Calculated properties

| formula | space group | system | functional | electron effective mass m* [m₀] |
|---|---|---|---|---|
| CH3Cl3Sn | Pnma, #62 | [001], [010] shear strain component = +3.6% | HSE06+D3(BJ) | 0.70 |
| okayamalite (Ca2B2SiO7) | - | -1% axial strain in the [100] direction | r2SCAN meta-GGA | 0.59 |